Computed values

According to r2SCAN meta-GGA, manganese on Ni sites in the NiAl(110) / Si-terminated 3C-SiC(111) coincidence interface (solute replacing Ni, d = 0.4 Å from the interface plane, solute density 1/1.16 nm⁻², coincidence cell 10:14, twist 10.9°, ε(SiC) = 1.4%, -0.6%) (remark: not checked against measurements; an idealized interface, with no sites tried inside the SiC) has an energy of the segregated solute minus that of the solute on a substitutional site in bulk NiAl of -1.02 eV.

According to r2SCAN meta-GGA, Ta substituting for Ni at the Σ3 (112)[1-10] symmetric tilt grain boundary in CsCl-type NiAl (substituting for Ni 2.4 Å from the boundary plane, one solute atom per 0.80 nm²) (remark: not checked against measurements) has an energy of the segregated solute minus that of the solute on a substitutional site in bulk NiAl of -0.07 eV.

According to r2SCAN meta-GGA, W_Al at the NiAl(110)/α-quartz SiO₂(0001) coincidence interface with O-terminated SiO₂ (solute replacing the most compressed Al atom, one per 1.74 nm², 15:8 surface-cell coincidence, 30° rotation, strain on SiO₂ 2.9% and 0.8%) (remark: not checked against measurements; an idealized interface, with no sites tried inside the SiO2; the partner has distorted) has an energy of the segregated solute minus that of the solute on a substitutional site in bulk NiAl of 1.63 eV.